Simulation summary

A neutral vanadium vacancy (Vac_V) (next to 1 Ti and 7 V) in TiV7 (R-3m, #166) (32-site supercell) was studied in r²SCAN, where its mean outward shift of the defect site's first shell of neighbours equals -0.168 Å and its largest shift of a host atom equals 0.422 Å.
A neutral Cl vacancy (V_Cl) (site 2 of 7) in TlBi2Cl7 (P-1, #2) (40-site supercell) was studied in PBEsol, where its mean outward shift of the defect site's first shell of neighbours equals 0.035 Å and its largest shift of a host atom equals 0.331 Å.
A neutral Ga vacancy (V_Ga) (site 2 of 5) in InGa5As4Sb2 (P3m1, #156) (36-site supercell) was studied in r²SCAN, where its mean outward shift of the defect site's first shell of neighbours equals -0.336 Å and its largest shift of a host atom equals 0.384 Å.
A neutral Ti vacancy (V_Ti) (site 2 of 3) in Ti3TaAl8 (Amm2, #38) (36-site supercell) was studied in r²SCAN, where its mean outward shift of the defect site's first shell of neighbours equals -0.029 Å and its largest shift of a host atom equals 0.114 Å.
Within r²SCAN, a neutral P vacancy (V_P) (site 2 of 2) in Rb2P3 (Fmmm, #69) (30-site supercell) is found to have a mean outward shift of the defect site's first shell of neighbours of 0.047 Å and a largest shift of a host atom of 0.090 Å.
A neutral Ta vacancy (V_Ta) in Ta3In (Pm-3n, #223) (32-site supercell) was studied in r²SCAN, where its mean outward shift of the defect site's first shell of neighbours equals 0.019 Å and its largest shift of a host atom equals 0.114 Å.
A neutral Ta vacancy (V_Ta) (next to 2 Mo and 6 W) in Ta6W5Mo (Immm, #71) (24-site supercell) was studied in r²SCAN, where its mean outward shift of the defect site's first shell of neighbours equals -0.060 Å and its largest shift of a host atom equals 0.070 Å.
Within r²SCAN, a neutral Hf vacancy (V_Hf) (site 1 of 2) in Hf4ZrTiN6 (P3, #143) (36-site supercell) is found to have a mean outward shift of the defect site's first shell of neighbours of 0.108 Å and a largest shift of a host atom of 0.135 Å.
A neutral Fe vacancy (next to 6 Co and 6 Ni) in Fe2Co2PtNi3 (Pmm2) (32-atom cell) was studied in r²SCAN, where its mean outward shift of the defect site's first shell of neighbours equals -0.040 Å and its largest shift of a host atom equals 0.086 Å.
A neutral In vacancy (next to 4 P) in In5N2P2Sb (I-4m2) (30-atom cell) was studied in r²SCAN, where its mean outward shift of the defect site's first shell of neighbours equals -0.332 Å and its largest shift of a host atom equals 0.347 Å.
A neutral U-on-Pd antisite defect in UPdSb2 (P4/nmm, No. 129) (calculated in a cell of 32 atoms) was studied in PBEsol, where its mean outward shift of the defect site's first shell of neighbours equals 0.032 Å and its largest shift of a host atom equals 0.261 Å.
A neutral Ga vacancy (V_Ga) in Ba3Ga2 (P4/mbm, #127) (40-site supercell) was studied in r²SCAN, where its mean outward shift of the defect site's first shell of neighbours equals 0.254 Å and its largest shift of a host atom equals 0.323 Å.
Neutral antisite Bi on the P sublattice (Bi_P) in Ba5Bi2P (P-1, #2) (32-site supercell) was studied in r²SCAN, where its mean outward shift of the defect site's first shell of neighbours equals 0.214 Å and its largest shift of a host atom equals 0.346 Å.
A neutral Te-on-Cd antisite (next to 2 Se and 2 Te) in Cd4ZnSeTe4 (I-4m2) (30-atom cell) was studied in HSE06, where its mean outward shift of the defect site's first shell of neighbours equals 0.136 Å and its largest shift of a host atom equals 0.400 Å.
Within r²SCAN, a neutral Ga vacancy (next to 2 As and 2 N) in Ga2NAs (Cm) (32-atom cell) is found to have a mean outward shift of the defect site's first shell of neighbours of 0.160 Å and a largest shift of a host atom of 0.873 Å.
Within PBEsol, a neutral U vacancy (V_U) in U2AsN2 (P-3m1, #164) (30-site supercell) is found to have a mean outward shift of the defect site's first shell of neighbours of 0.281 Å and a largest shift of a host atom of 0.309 Å.
A neutral Co vacancy (V_Co) (site 3 of 3) in Co3NiGe8 (C2, #5) (36-site supercell) was studied in r²SCAN, where its mean outward shift of the defect site's first shell of neighbours equals -0.010 Å and its largest shift of a host atom equals 0.141 Å.
Within r²SCAN, neutral antisite Nb on the Hf sublattice (Nb_Hf) (site 1 of 3) in Hf3Ta3NbC7 (P1, #1) (28-site supercell) is found to have a mean outward shift of the defect site's first shell of neighbours of -0.015 Å and a largest shift of a host atom of 0.025 Å.
Within r²SCAN, a neutral Hf vacancy (site 4 of 6) in Hf6TiC5N2 (Cm) (42-atom cell) is found to have a mean outward shift of the defect site's first shell of neighbours of 0.120 Å and a largest shift of a host atom of 0.125 Å.
Within r²SCAN, a neutral Ti vacancy (V_Ti) (site 1 of 3) in Ti5TaAl2C4 (P-3m1, #164) (48-site supercell) is found to have a mean outward shift of the defect site's first shell of neighbours of 0.052 Å and a largest shift of a host atom of 0.056 Å.
Within PBEsol, neutral antisite Cu on the Au sublattice (Cu_Au) (next to 1 Cu, 4 In and 3 Sn) in Au2CuIn2Sn (R3m, #160) (24-site supercell) is found to have a mean outward shift of the defect site's first shell of neighbours of -0.106 Å and a largest shift of a host atom of 0.194 Å.
Within r²SCAN, neutral antisite Al on the In sublattice (Al_In) in InGa2Al3P6 (P3m1, #156) (48-site supercell) is found to have a mean outward shift of the defect site's first shell of neighbours of -0.131 Å and a largest shift of a host atom of 0.161 Å.
Within r²SCAN, a neutral Ru vacancy (V_Ru) in Zr5RuSb3 (P6_3/mcm, #193) (36-site supercell) is found to have a mean outward shift of the defect site's first shell of neighbours of 0.058 Å and a largest shift of a host atom of 0.169 Å.
Neutral antisite In on the Pd sublattice (In_Pd) (site 1 of 6) in Pd15AuIn4 (P4/mmm, #123) (40-site supercell) was studied in r²SCAN, where its mean outward shift of the defect site's first shell of neighbours equals 0.012 Å and its largest shift of a host atom equals 0.036 Å.
Within r²SCAN, a neutral Ti vacancy (site 1 of 2) in Ti3Ta2NbRu6 (I4/mmm) (24-atom cell) is found to have a mean outward shift of the defect site's first shell of neighbours of 0.000 Å and a largest shift of a host atom of 0.080 Å.
Within r²SCAN, a neutral Nb-on-Ta antisite in TaNb4Si3 (C2/c) (32-atom cell) is found to have a mean outward shift of the defect site's first shell of neighbours of 0.001 Å and a largest shift of a host atom of 0.012 Å.
Within r²SCAN, a neutral N vacancy (V_N) (next to 2 Mg and 4 Zr) in MgZr4N5 (I4/m, #87) (30-site supercell) is found to have a mean outward shift of the defect site's first shell of neighbours of 0.069 Å and a largest shift of a host atom of 0.086 Å.
Within r²SCAN, a neutral Te vacancy (V_Te) in NiTeS2 (R-3m, #166) (28-site supercell) is found to have a mean outward shift of the defect site's first shell of neighbours of 0.046 Å and a largest shift of a host atom of 0.314 Å.
Within r²SCAN, neutral antisite Sn on the In sublattice (Sn_In) in In3Sn (Pm-3m, #221) (32-site supercell) is found to have a mean outward shift of the defect site's first shell of neighbours of 0.003 Å and a largest shift of a host atom of 0.021 Å.
Within r²SCAN, a neutral Al vacancy (8-fold site) in Co2AgAl3 (P4/mmm) (24-atom cell) is found to have a mean outward shift of the defect site's first shell of neighbours of -0.027 Å and a largest shift of a host atom of 0.078 Å.
Within r²SCAN, neutral antisite Sb on the Al sublattice (Sb_Al) in Al2BiSbO8 (Cmmm, #65) (24-site supercell) is found to have a mean outward shift of the defect site's first shell of neighbours of 0.029 Å and a largest shift of a host atom of 0.105 Å.
A neutral In vacancy (site 1 of 2) in In3AlAs4 (I-42m) (40-atom cell) was studied in r²SCAN, where its mean outward shift of the defect site's first shell of neighbours equals -0.245 Å and its largest shift of a host atom equals 0.267 Å.